Calculated properties

At the DFT (PBE) level, STO (SrTiO3) (space group #160) (+2.25% biaxial strain in (11-20), no Poisson relaxation) shows a mean in-plane stress σ_∥ (positive = tensile) of 5.761 GPa. At the SevenNet-0 (machine-learned potential) level, the strontium tin lead oxide Sr6SnPbO2 (space group #225) (keeping the Ca6SnPbO2 lattice) shows a G_Hill of 43.10 GPa, a Young's modulus E in the Hill approximation of 114.6 GPa, a C11 of 184.8 GPa, a C12 of 75.11 GPa, a C44 of 36.66 GPa and a VRH Poisson's ratio of 0.329. At the PET-MAD-S 1.6 (machine-learned potential) level, ordered Sn0.75Ge0.25O2 (space group #65) (uniaxial [001] strain of -2%) shows an energy relative to the unstrained structure of 5.282 meV per atom and a uniaxial normal stress (compression negative) of -7.433 GPa. According to DFT (PBEsol), MgHgNF (space group #156) has a lowest zone-center optical phonon frequency (negative if imaginary) of -50.23 cm-1. At the SevenNet-l3i5 (machine-learned potential) level, copper gallium sulfide (CuGaS2) (space group #156) shows a bulk modulus of 69 GPa. Experiment gives CuGaS2 (chalcopyrite, I-42d) a bulk modulus of 96 GPa. At the rev-vdW-DF2+U level, the lutetium cobalt titanium oxide Lu2CoTiO6 (space group #225) shows an electronic density of states at the Fermi level N(E_F) of 0.247 states/eV per atom, a spin polarization ratio near the Fermi energy of 82.40 % and a largest atomic spin magnetic moment of 0.741 μB. At the PET-OMat-S+D3(BJ) (machine-learned potential) level, WMoSe4 (space group Pmmn) (-0.5% biaxial strain in the (010) plane) shows an average volume per atom of 19.7 Å3/atom. At the rigid-ion Morse (force field) level, SrMgTi2O6 (space group Fm-3m) shows a longitudinal sound velocity v_l (polycrystalline) of 8.360 km s⁻¹, a transverse sound velocity v_t of the polycrystalline aggregate of 4.793 km s⁻¹ and a Debye temperature from elastic constants of 700.2 K. According to DFT (PBEsol), B2SbN (space group #115) has a DOS near E_F (about ±0.2 eV) of 0.349 states/eV per atom and a mean carrier speed at the Fermi energy of 6.348 10⁵ m/s. At the DFT (PBEsol) level, rocksalt lead telluride (space group #225) shows a mass per unit volume of 8.367 g/cc, an average nearest-neighbor distance ⟨d_NN⟩ of 3.215 Å, a unit cell dimension a of 6.429 Å and a mean bond length between the Te site and its 6 nearest neighbours of 3.215 Å. In experiments on it, the density is 8.16 g/cm³ (300 K) and a = 6.46 Å (single crystal, 300 K). At the DFT (PBEsol) level, ScCuZn (space group Cmcm) shows a lowest zone-center optical phonon frequency (negative if imaginary) of 86.37 cm-1. According to PET-OMat-S+D3(BJ) (machine-learned potential), NiClI (space group R3m) (remark: without LO-TO splitting) has a top zone-centre optical mode of 238 cm-1. According to DFT (PBEsol), BaVO2S (space group #25) (uniaxial [010] strain of +0.75%) has a net magnetization of 0.16 μ_B/atom. At the DFT (PBEsol) level, a nanosheet of WSeTe shows a valence band maximum below the vacuum level of 4.83 eV. At the AM05 level, ordered Sn0.1Si0.4Ge0.5 (space group #82) (uniaxial [001] strain of +1%) shows a conduction-band effective mass of 0.27 m_0. At the rVV10 level, MgGeO2 (space group P4/nmm) (remark: without LO-TO splitting) shows a top zone-centre optical mode of 649 cm-1.